DFT results

TiB2 (P6/mmm), N migration by the interstitial mechanism, at the highest saddle for diffusion within the (001) plane, N next to 1 B; r2SCAN; lower vibrational energy ħω of N perpendicular to the migration path (host atoms fixed): 91 meV; energy ħω of the higher of the two N modes transverse to the diffusion path (frozen lattice): 99 meV